DFT results

Within SCAN, AlGa$_{2}$In$_{2}$P$_{5}$ (space group R3m) (at 1 GPa) is found to have a calculated band gap of 1.30 eV.
Bi$_{2}$LaLi$_{3}$ (space group P$\bar{3}$m1) (+2% biaxial strain in (0001), no Poisson relaxation) was studied in RPBE (remark: without LO-TO splitting), where its top zone-centre optical mode equals 310 cm^-1.
Within DFT-PBEsol, Ge$_{4}$SSe$_{4}$Sn (space group C2/m) is found to have a formation enthalpy of -0.27 eV atom⁻¹.
Pb2TiSnO6 (space group P4/mmm) was studied in DFT-PBEsol, where its atomic volume equals 12.8 A^3/atom.